First-principles data

Q: What does HSE06 hybrid DFT give for UAgCu4 (space group F-43m) (remark: not the ground state)?
A: The calculated band gap E_g is 0.00 eV.
As measured, it has a band gap of 0 eV (a metal, no gap).

Q: What does HSE06+D3(BJ) give for C26H18Se2 (space group P-1) (at 1 GPa)?
A: The calculated band gap E_g is 2.58 eV.

Task: estimate the GGA-PBEsol result for trigonal Sc3Ni2Cu (space group P-3m1, trigonal).
Answer: calculated band gap E_g 0.00 eV

Q: What does HSE06 hybrid DFT give for hexagonal Pd2Si (space group P-62m, hexagonal) (ε_[11-20] = +1.5%, uniaxial)?
A: The calculated band gap E_g is 0.00 eV.
As measured, unstrained Pd2Si (P-62m) has a band gap of 0 eV (a metal, no gap).